First-principles data

PBEsol predicts that AgKSe (Cmcm) has a softest optical mode frequency at q = 0 (negative if unstable) of 36.70 cm^-1.

PET-OMAD-S (machine-learned potential) gives AlZn₂ (Cmmm) a softest optical mode frequency at q = 0 (negative if unstable) of 78.50 cm^-1.

r2SCAN+D4 predicts that CaHP (Pnma) has a softest optical mode frequency at q = 0 (negative if unstable) of 108.3 cm^-1.

PBEsol gives CoLaNiP₂ (I4̄m2) (+1% (001) biaxial strain) a softest optical mode frequency at q = 0 (negative if unstable) of 125.5 cm^-1.

HSE06 predicts that PdAu2In (P4/mmm) has a softest optical mode frequency at q = 0 (negative if unstable) of 69.32 cm^-1.

PBEsol gives ScNiCoIn (F-43m) a softest optical mode frequency at q = 0 (negative if unstable) of 158.2 cm^-1.

r2SCAN predicts that Ag₂Al₂La (I4/mmm) (-1.5% (110) biaxial strain) has a softest optical mode frequency at q = 0 (negative if unstable) of 55.25 cm^-1.

PBEsol predicts that BaCaAuAg (F-43m) has a softest optical mode frequency at q = 0 (negative if unstable) of 44.19 cm^-1, an electron-phonon coupling constant λ of 0.550 and an electronic mean free path ℓ at 300 K of 4.807 nm.

r2SCAN gives N₃TaZn₂ (Cmc2₁) a softest optical mode frequency at q = 0 (negative if unstable) of 96.69 cm^-1, an average lattice thermal conductivity at 300 K of 22.79 W/(m·K) and a mean phonon thermal conductivity κph at 300 K, excluding phonon-isotope scattering of 23.85 W/(m·K).

PBEsol predicts that Hg₂S₃Te₂Zn₃ (R3m) has a softest optical mode frequency at q = 0 (negative if unstable) of 16.07 cm^-1.

PET-MAD-S 1.6+D3(BJ) (machine-learned potential) gives H₂ILa (P3̄m1) ([112̄0]–[0001] shear strain: +5.4%) a softest optical mode frequency at q = 0 (negative if unstable) of 31.96 cm^-1.

LDA predicts that ScInN2 (R-3m) has a softest optical mode frequency at q = 0 (negative if unstable) of 105.4 cm^-1.

PBEsol gives AlGa3P2As2 (P3m1) (at 4 GPa) a softest optical mode frequency at q = 0 (negative if unstable) of 48.70 cm^-1.

PBEsol gives Au₂BLaZn₂ (P4/mmm) a softest optical mode frequency at q = 0 (negative if unstable) of -68.75 cm^-1.

r2SCAN predicts that C₃N₆Y₂ (C2/m) (-4.5% (001) biaxial strain) has a softest optical mode frequency at q = 0 (negative if unstable) of 120.4 cm^-1.

PET-MAD-S 1.6 (machine-learned potential) predicts that C₅Si₂Ta₂Zr (P3m1) (at the lattice parameters of Ta₂TiSi₂C₅) has a softest optical mode frequency at q = 0 (negative if unstable) of 51.33 cm^-1.

Stillinger-Weber (force field) predicts that Cd₄S₄TeZn (I4̄m2) has a softest optical mode frequency at q = 0 (negative if unstable) of 50.03 cm^-1.

PBEsol gives Ge₂LaMg (P4/mmm) a softest optical mode frequency at q = 0 (negative if unstable) of 62.42 cm^-1.

HSE06 predicts that BMg₃N₃ (P6₃/mmc) has a softest optical mode frequency at q = 0 (negative if unstable) of 54.72 cm^-1.

HSE12 gives InPt₂Zn (Pmm2) (+1% (010) biaxial strain) a softest optical mode frequency at q = 0 (negative if unstable) of 44.90 cm^-1.

r2SCAN predicts that Ca₂GeO₄ (Pbam) (at the lattice parameters of Ca₂SnO₄) has a softest optical mode frequency at q = 0 (negative if unstable) of -172.9 cm^-1, an orientationally averaged electronic relative permittivity εr,∞ of 3.758 and a long-wavelength index of refraction (isotropic average) of 1.939.

PBEsol gives Cu₂GeTe₄Zn (I4̄2m) (uniaxial strain ε = -3% along [110]) a softest optical mode frequency at q = 0 (negative if unstable) of 50.31 cm^-1.

r2SCAN+rVV10 predicts that orthorhombic GeS (Pnma) ([010]–[100] shear strain: +4.5%) has a softest optical mode frequency at q = 0 (negative if unstable) of 43.06 cm^-1.

r2SCAN predicts that CrIr3 (Pm-3m) (+1.5% biaxial strain in the (110) plane) has a softest optical mode frequency at q = 0 (negative if unstable) of 117.6 cm^-1.